Calculated properties

With DD-PBE0 on HSE06 geometries, we obtain for Ta_Si in beta-trisilicon tetranitride (charge 0, spin 1/2, about Cs symmetry, nucleus: N with 2 Si at 1.69 to 1.71 Å and 1 Ta at 1.94 Å, 1.94 Å from the atom with the most spin, mean of 2 alike) an isotropic hyperfine parameter A_iso of ¹⁴N of -1.73 MHz, an axial part b of the ¹⁴N hyperfine interaction (A∥ = a_iso + 2b) of 1.13 MHz, a CQ(¹⁴N) of 1.12 MHz and a N↑ − N↓ in the atom's Voronoi cell of 0.039 electrons.

With r²SCAN+rVV10, we obtain for a surface Ir atom (bonded to 9 Ir, and to O and C of the adsorbate; 0.1 Å above the adsorbate-free surface's top heavy atom) beside intact adsorbed CoCp(CO)2 on clean (111) surface of iridium (0.98 nm⁻² coverage) (remark: partly dissociated, with a bond stretched by over 18%; at best metastable, as a reacted form is lower) a shortest Ir–Ir bond of 2.68 angstrom, a longest Ir–Ir bond length of 2.78 angstrom, a surface–adsorbate Ir–O bond length of 2.19 angstrom and a surface–adsorbate Ir–C bond length of 2.53 angstrom.

Calculations on the reaction [C3H8N]* + Hf(NMe2)4 → NMe2* + [C3H8N]Hf(NMe2)3* (Hf(NMe2)4 = tetrakis(dimethylamido)hafnium) at a full inhibitor layer of trimethylamine (bound by NMe3 → C3H8N* + ½ H2; 3.4 per nm²) on bare W(110) (1.48 nm² cell, gas at 10 Pa) with transition-state theory on optB88-vdW//r²SCAN+rVV10 (remark: not checked against measurements; a structure isn't fully relaxed; from a constrained structure, not a true saddle; the final products' energy is unknown; with estimated vibrations) yield a log10(r_net / s⁻¹) per site at 150 °C, competing reactions neglected of -26.9, a log10(r_net / s⁻¹) per site at 250 °C, competing reactions neglected of -23.1 and a log10(r_net / s⁻¹) per site at 350 °C, competing reactions neglected of -20.4.

Calculations on a threefold-coordinated Si atom with one dangling bond and three Si neighbours, near the interface between HfO2 and Si(001) (interface 1 (HfO2 on the upper Si(001) face), 0.6 Å into the Si) with r²SCAN (remark: one site in one model; shallow levels aren't counted) yield a charge state of lowest formation energy with EF at the silicon valence band edge of 0.00 e and a most stable charge state for a Fermi level at the Si conduction-band edge of -1 e.